Computed values

When gaseous SiH2F(NsBu2) (name: (di-sec-butylamino)fluorosilane) is calculated with ωB97M-V//ωB97X-D3(BJ), the change in the cation's energy on relaxing from the neutral's geometry is -0.47 eV.

We ran ωB97M-V//ωB97X-D3(BJ) on gaseous SiMe3(OiPr) (name: isopropoxytrimethylsilane) and found that its change in the cation's energy on relaxing from the neutral's geometry is -0.41 eV.

When gaseous WI3 (name: tungsten triiodide) is calculated with ωB97M-V//ωB97X-D3(BJ) (remark: a ground state's spin is unsure), the change in the cation's energy on relaxing from the neutral's geometry is -0.09 eV.

We ran ωB97M-V//ωB97X-D3(BJ) on gaseous CuMe2 (name: dimethylcopper) (remark: spin-contaminated) and found that its change in the cation's energy on relaxing from the neutral's geometry (the cation is rearranged) is -2.35 eV.